{"formula": "aqueous [Sc(C3H2O4)(OH)(H2O)4]", "case": "pentagonal bipyramidal, singlet, ligand bound by 2 carboxyl O; ligand, in any protonation state: malonate", "xc": "B3LYP-D4/C-PCM with 12 explicit outer waters", "⟨r(Sc–O_carboxyl)⟩ [angstrom]": 2.155, "average Sc–O distance to the hydroxo ligands [angstrom]": 2.026, "mean Sc–O(aqua) distance [angstrom]": 2.255, "number of hydrogen bonds donated to outer-sphere water molecules": 8, "number of HOH···solute hydrogen bonds from the outer waters": 6}
{"formula": "Ru", "sg": "P63/mmc", "case": "cleavage through a sheet of Os on Ru sites in the (0001) plane, 3.95 Os per nm² or 1 per 4 primitive cells of the plane, neutral cell, cut between atomic planes 2.13 Å apart", "xc": "RPBE on rescaled r2SCAN geometries", "remark": "not checked against measurements", "W_sep(with Os) − W_sep(pure) per Os atom for rigid cleavage [eV]": 0.12, "critical stress σ_c for rigid cleavage, estimated at the r²SCAN peak-stress opening [GPa]": 35.8, "relative change in cohesive strength vs. the pure crystal (estimated at the r2SCAN peak-stress separation) [%]": 2.6}
{"formula": "interstitial H in amorphous In-Al-Zn-O with an In:Al:Zn atomic ratio of 3:1:2", "case": "154-atom model no. 3, E_F = E_CBM, chemical potential from ½H2", "xc": "HSE06 (relaxed in HSE06)", "remark": "a learned potential made the glass; the activation energy is too high, to judge by measurements on In-Ga-Zn oxides", "E_f + E_m (lowest formation energy, long-range migration barrier), q = +1 [eV]": 0.31}
{"formula": "amorphous oxide of In and Zn in the atomic ratio 1:2", "case": "hydroxyl's O at interstitial H (charge +1)", "xc": "HSE06 on r2SCAN geometries", "remark": "such values missed their lab check; a learned potential made the glass; some sites aren't minima in HSE06; some sites include a lasting rearrangement of the glass", "average magnitude of C_Q = e²qQ/h for ¹⁷O over the 9 sites with a bonding environment of 1 In and 2 Zn [MHz]": 5.35, "¹⁷O NQCC magnitude abs(C_Q), averaged over the 6 sites where it is bonded to 3 Zn [MHz]": 4.28}